When a (101) slab of Ta3B2 [P4/mbm] (slab thickness = 5.8 Å) is calculated with DFT-r2SCAN, the density of states within about 0.2 eV of the Fermi level is 0.494 states/eV per atom.